DFT results

Compound; Space group; Case; Functional; Remark; Result
Hf3CN2; P4/mmm; Sn substituting for Hf (next to 2 C and 4 N), 1 in 24; r2SCAN; doubtful; substitution energy 6.40 eV
tetragonal gadolinium molybdate; -; point defect Cl_{O} (site 3 of 4), 1 out of 24; HSE06; doubtful: it includes the strain energy of another functional's geometry; substitution energy 2.52 eV
trigonal Al3As2GaP2; P3m1, trigonal; (11-20) slab, d_slab = 7.9 Å; HSE06; -; surface energy 0.75 J/m2
hexagonal At2Sn; P6_3mc, hexagonal; two-dimensional crystal, 1L nanosheet; LDA; -; hole mass (harmonic mean over directions) 0.759 m_e
wurtzite magnesium telluride; P6_3mc, hexagonal; point defect Y_{Mg}, 1 out of 24; MACE-MPA-0 (machine-learned potential); -; substitution energy 0.16 eV
tetragonal Cu4Nb; I4/m, tetragonal; -; r2SCAN; -; density of states within about 0.4 eV of the Fermi level 0.558 states/eV per atom
monoclinic GeNiV; P2_1/m, monoclinic; (110) slab, d_slab = 11.3 Å; N12; doubtful: it includes the strain energy of another functional's geometry; surface energy 2.37 J/m2
trigonal Al3CoSn2Y3; P31m, trigonal; neutral point defect Co_{Y}, pure-element reservoirs, 27-atom supercell; PBEsol; -; formation energy 3.40 eV
tetragonal NiPt4; I4/m, tetragonal; (110) slab, d_slab = 8.6 Å; PBEsol; -; work function 5.48 eV
monoclinic CrCs4S3Se; Cm, monoclinic; -; HSE06; -; "largest spin moment on one atom 2.264 μB; energy of mixing from Cs4CrSe4 and Cs4CrS4 in the I-42m structure 0.389 meV/atom"
tetragonal Ga3NbZr4; I4/mcm, tetragonal; -; BLYP; -; calculated band gap 0.00 eV
tetragonal AgSr2Zn; P4/mmm, tetragonal; (110) slab, d_slab = 8.2 Å; PBEsol; -; work function 2.77 eV
Ni9Ag2AuC3; P-3m1; -; optPBE-vdW; -; formation energy 0.10 eV/atom
monoclinic GaLa; C2/c, monoclinic; -; PBEsol; -; density of states within about 0.4 eV of the Fermi level 1.071 states/eV per atom
tetragonal MoN4U; P4/mmm, tetragonal; -; OFR2; -; volume 10.9 Å³/atom
ORuZr3; -; (110) thin film, around 9 Å in thickness, indices relative to the ordered structure's axes; HSE06; doubtful: this k-mesh is coarse for a metal; work function 3.31 eV
TaN; I41md; -; r2SCAN; -; "lattice constant a 2.902 Å; lattice constant c 10.23 Å"
trigonal CaSi4Sr; P-3m1, trigonal; (11-20) slab, d_slab = 7.8 Å; PBEsol; -; calculated band gap 0.00 eV
monoclinic NbO8Ti3; C2/m, monoclinic; point defect Hf_{Ti} (site 1 of 2), 1 out of 12; r2SCAN; -; density of states within about 0.4 eV of the Fermi level 0.477 states/eV per atom
orthorhombic TaTi3W4; Cmm2, orthorhombic; (100) slab, d_slab = 7.9 Å; optB88-vdW; -; work function 3.89 eV
tetragonal AuMg3Pt2; P4/mmm, tetragonal; neutral point defect Mg_{Au}, pure-element reservoirs, 54-atom supercell; rMS-RPBEl; doubtful: it includes the strain energy of another functional's geometry; formation energy 0.95 eV
monoclinic BaSn5Te6; C2/m, monoclinic; neutral point defect V_{Sn} (site 1 of 3), simulation box of 36 atoms; r2SCAN; -; "calculated widest gap near the Fermi level 0.726 eV; calculated gap between filled and empty levels 0.000 eV"
tetragonal AsPt3Y; I4mm, tetragonal; (100) slab, d_slab = 10.0 Å; PBEsol; -; density of states within about 0.2 eV of the Fermi level 0.636 states/eV per atom
orthorhombic Co6ScTi5; Immm, orthorhombic; neutral point defect V_{Ti} (site 1 of 3), simulation box of 24 atoms; r²SCAN+rVV10; -; "density of states within about 0.4 eV of the Fermi level 0.438 states/eV per atom; spin polarisation near the Fermi level 54.61 %; net spin moment of the cell 6.81 μB; largest spin moment on one atom 1.296 μB"